First-principles data

Task: estimate the PBEsol ΔSCF on r2SCAN+rVV10 geometries result for a surface Ir atom (bonded to 9 Ir, and to Br of the adsorbate; level with the adsorbate-free surface's top heavy atom; one of 3 alike) beside reacted HBr (split into Br (on Ir) and H (on Ir)) on clean Ir(111) surface (coverage 0.98 per nm²) (remark: other products may be lower).
Answer: EB(Ir 4f7/2) (EF = 0, calibrated to one experimental line) 60.46 eV and EB(Ir 4f7/2) − EB(substrate Ir 4f7/2) -0.34 eV